Compound & Symmetry & Theory & Remark & Energy of mixing ΔE$_{mix}$ (reference states: MgTe and MgSe, both in space group P63mc) [meV per atom] \\
\hline
ordered MgTe$_{0.75}$Se$_{0.25}$ & Cm & vdW-DF-C09 & doubtful: it includes the strain energy of another functional's geometry & 14.25 \\
ordered MgTe$_{0.5}$Se$_{0.5}$ & Cm & vdW-DF-C09 & doubtful: it includes the strain energy of another functional's geometry & 19.12 \\